First-principles data

Li1 S2 Sc1 (R-3m), at 8 GPa by MS2 => hole mass (harmonic mean over directions) 0.740 m_e
3C-GaP by PBE => hole mass (harmonic mean over directions) 0.190 m_e [expt.: hole mass 0.6 m_e (weighted average)]
O2 Sn1 Zn1 (I-42d) by r2SCAN => hole mass (harmonic mean over directions) 1.321 m_e
Cl1 In1 (Fm-3m) by PBE+SOC => hole mass (harmonic mean over directions) 0.338 m_e
Mg1 S2 Te1 Zn2 (P3m1), on the lattice of CdZn2S2Te by r2SCAN => hole mass (harmonic mean over directions) 0.317 m_e
As1 B3 N2 (I-4m2) by PBE => hole mass (harmonic mean over directions) 0.405 m_e
Al1 N2 Sc1 (R-3m), +1.6% biaxial strain in the (0001) plane, other dimensions held by LDA => hole mass (harmonic mean over directions) 0.474 m_e, energy relative to the unstrained cell 9.174 meV/atom, mean in-plane stress, positive in tension 9.354 GPa
Ca3 Pb1 Te4 (Pm-3m) by PBEsol => hole mass (harmonic mean over directions) 0.139 m_e, shear modulus (Hill average) 23.95 GPa, Young's modulus (Hill average) 60.17 GPa, highest zone-centre vibration of the computed cell 161.1 cm⁻¹, Poisson's ratio (Hill average) 0.256, longitudinal speed of sound in a polycrystal 3.669 km/s